Calculations on a freestanding HfO$_{2}$ membrane with (001) faces and 2 cation layers, derived from the monoclinic P21/c polymorph (adsorbate density 2 H$_{2}$O/26 Å² on each face) with LDA on r2SCAN+rVV10 geometries (remark: the same calculation in r2SCAN+rVV10 missed its lab check; the bare film is only metastable) yield an average adsorption energy E$_{ads}$ per H$_{2}$O molecule, referenced to the clean slab (negative if favourable) of -2.119 eV.